Calculated properties

Tl₄IrO₄ in C2/m, No. 12; r²SCAN; mean radius of the first coordination shell around the thallium site 2.933 angstrom